DFT results

At the r2SCAN level, La2RhZn3Ge4 (space group P-4m2) shows a ħω_p of 3.88 eV, a Fermi-surface rms average of vF of 4.98 ×10⁵ m/s, a resistivity–mean free path product (ρλ) of 18.2 ×10⁻¹⁶ Ω m², a minimum plasma frequency of 3.15 eV, a largest intraband plasma frequency of 4.20 eV and a ρλ product along the best axis of 16.1 ×10⁻¹⁶ Ω m². At the r2SCAN level, NiCu8Au2 (space group C2/m) shows an enthalpy of formation of 0.0 eV/atom. At the r2SCAN+rVV10 level, Tl2CaPaS4 (space group P2/m) shows a thallium 6s density of states at the Fermi energy per eV per thallium atom of 0.002, a thallium 6p density of states at the Fermi energy per eV per thallium atom of 0.060, a calcium 3d density of states at the Fermi energy per eV per calcium atom of 0.091, a protactinium 6d density of states at the Fermi energy per eV per protactinium atom of 0.16, a protactinium 5f density of states at the Fermi energy per eV per protactinium atom of 1.30 and a sulfur 3p density of states at the Fermi energy per eV per sulfur atom of 0.025. At the r2SCAN level, Mg2TiIr2 (space group Cmmm) shows a real permittivity ε′ at 633 nm of 8.6 and a dielectric loss factor ε″ at 633 nm wavelength of 28.